rhombohedral Mg2 S2 Te3 Zn3 (R3m, No. 160)
functional: DFT-r2SCAN
energy of formation: -0.88 eV/atom